First-principles data

Q: What does PBE give for an orthorhombic CoNi2Si6(100) slab in Immm, no. 71 (film 3.8 angstroms in thickness)?
A: The mean distance to the nearest neighbour is 2.306 Å, the distance between the film's outermost nuclei is 2.105 Å and the shortest distance between two atoms is 2.298 Å.

Task: estimate the HSE06@PBE result for the (010) surface of Sr3P4 in Fdd2 (12.9 Å film).
Answer: computed smallest direct gap 1.581 eV

Q: What does PBE give for an orthorhombic ordered Sn0.25Si0.25Ge0.5(100) slab in Pmn2_1, no. 31 (H-passivated thin film, t = 10.3 Å)?
A: The computed smallest direct gap is 0.965 eV.

Task: estimate the PBE result for a rhombohedral GaAlNP(11-20) slab in R3m, no. 160 (film 3.5 angstroms in thickness).
Answer: mean distance to the nearest neighbour 1.950 Å, distance between the film's outermost nuclei 2.656 Å and shortest distance between two atoms 1.816 Å

Q: What does PBE+D3(BJ) give for Zn2SnGeN4 in Pc?
A: The mean electron mass is 0.11 m_e.

Task: estimate the PBEsol result for a (0001) film of In (about 14 Å thick, with Ge for the outermost In) (remark: doubtful).
Answer: density of states within about 0.2 eV of the Fermi level 0.519 states/eV per atom

Q: What does LDA give for a sheet of GeBi2Te4 in R-3m (2 layers)?
A: The ionization energy is 5.1 eV.

Q: What does r²SCAN give for a C40 niobium disilicide(0001) slab (film 8.8 angstroms in thickness)?
A: The density of states within about 0.2 eV of the Fermi level is 0.711 states/eV per atom.

Q: What does PET-OMat-S (machine-learned potential) give for an orthorhombic IrNiSi2(100) slab in Pmn2_1, no. 31 (film 3.5 angstroms in thickness)?
A: The surface energy is 1.7 J/m2.

Task: estimate the PBE result for the (101) surface of Bi2O2Te in I4/mmm (3.8 Å film).
Answer: electron affinity 3.7 eV

Q: What does MACE-MPA-0+D3(BJ) (machine-learned potential) give for the neutral point defect W(Mo) (site 1 of 3) in trigonal ordered W0.25Mo0.75Se1.5Te0.5 in P3m1, no. 156 (supercell size: 36 atoms, reference: pure elements)?
A: The defect formation energy is 0.5 eV.

Task: estimate the PBEsol result for a hexagonal ZrReSi(10-10) slab in P-62m, no. 189 (film 12.0 angstroms in thickness).
Answer: work function 4.1 eV